baddeleyite (zirconia), nearest-neighbor Nb_Zr–F_i pair, charge +1, spin 1/2, about C1 symmetry, nucleus: Zr with 7 O at 2.07 to 2.29 Å and 1 F at 2.25 Å, 2.22 Å from the atom with the most spin by DD-PBE0 on HSE06 geometries (remark: a lower, rearranged state exists; the isotropic part is numerically unsure by about 3 MHz; the isotropic part lacks core polarization) -> isotropic component of the ⁹¹Zr hyperfine tensor 3.33 MHz